Simulation summary

According to PBE+D3(BJ), W3MoSe8 (Pmm2) (uniaxially strained by +1.2% along [010]) has a hole mass (harmonic mean over directions) of 0.919 m_e, an energy relative to the unstrained cell of 0.541 meV/atom and a uniaxial stress, positive in tension of 0.705 GPa.
At the r2SCAN+D3(BJ)-ATM level, VSnS4 (P2/m) shows a net magnetic moment of 0.17 μB per atom.
At the PET-OMat-S+D3(BJ) (machine-learned potential) level, Bi2Ru2O7 pyrochlore (biaxial ε_∥ = -1%, (001) plane) shows an energy relative to the unstrained cell of 2.230 meV/atom and a mean in-plane stress, positive in tension of -2.932 GPa.
At the GGA-PBE level, HfZrSi2O8 (I-4) shows a formation energy of -3.09 eV per atom.